With PBEsol at r2SCAN's lattice, we obtain for Al on the Si site adjacent to a vacant O site in disilicon dinitride oxide (Cmc2<sub>1</sub>) (C1 geometry, q = +1) a mean separation of the defect's aluminum atom from 3 neighbouring nitrogen atoms of 1.762 Å.
Calculations on vanadium on the Si site in low quartz (silica) (charge -1, spin 1, about C2 symmetry, nucleus: O with 2 Si at 1.61 to 1.63 Å, 4.04 Å from the atom with the most spin, mean of 2 alike) with r2SCAN on HSE06 geometries yield a ¹⁷O quadrupolar coupling constant C<sub>Q</sub> of -4.94 MHz and a spin density integrated over the atom's Voronoi cell of 0.001 electrons.